Computed values

formula  space group  method  V/N [Å³ per atom]
BiN$_2$F$_5$  Immm  PET-OMAD-S+D3(BJ) (machine-learned potential)  18.2
IrRh7  Fm-3m  r2SCAN  13.8